Calculated properties

LDA on rescaled PBEsol geometries run on Ag [Fm-3m, no. 225], kink in the [011]-oriented step on the (100) surface, unreconstructed, from the vicinal (29 -5 3) surface with kinks 11.5 Å apart and terraces 10.4 Å wide (remark: the same calculation in r2SCAN+rVV10 missed its lab check; not converged with the slab's thickness or the k-mesh) finished: mean thermal kink spacing x0 (independent-kink estimate, 25 °C) = 11 nm